According to r²SCAN, the point defect V_Ge[0] (site 2 of 2) in 4H-germanium carbide (P63mc) (32-atom supercell, Ge-rich conditions) has an E_f of 6.26 eV.

At the r2SCAN+rVV10 level, the cobalt ditelluride (100) surface (C2/m) (9.6-Å-thick slab) shows a surface energy γ of 0.69 J/m^2.